* •Si≡O_3 centre near the Si(001)/SiO₂ interface (model 2), 2.6 Å into the amorphous SiO2 from interface 1, total charge 0, reaction: Si• + NH3 → Si-NH2 + H: HISS (remark: one path at one site in one model; the released atom ends up bonded, not free; an end point may not be fully relaxed; a higher saddle may be missing; more than one step, with one saddle converged; not checked against measurements) energy of the transition state relative to the neutral dangling bond alone and NH3 in the gas 0.99 eV